Calculated properties

Pt<sub>2</sub>ZnAl [P4/mmm, No. 123]; r²SCAN; unscreened intraband plasma energy 7.45 eV; minimum unscreened ħω_p over polarizations 6.29 eV; lowest bulk plasmon energy 18.35 eV; localized surface plasmon resonance quality factor −ε<sub>1</sub>/ε<sub>2</sub> at 633 nm 0.51; fraction of incident sunlight absorbed by an opaque specimen 36 %; visible transmittance T<sub>vis</sub> at a film thickness of 10 nm 41 %
HfNiAs [Pnma, No. 62]; r²SCAN; 11 component of the elastic stiffness tensor in Voigt notation 277 GPa; 12 component of the elastic stiffness tensor in Voigt notation 141 GPa; 13 component of the elastic stiffness tensor in Voigt notation 113 GPa; 22 component of the elastic stiffness tensor in Voigt notation 276 GPa; 23 component of the elastic stiffness tensor in Voigt notation 150 GPa; 33 component of the elastic stiffness tensor in Voigt notation 258 GPa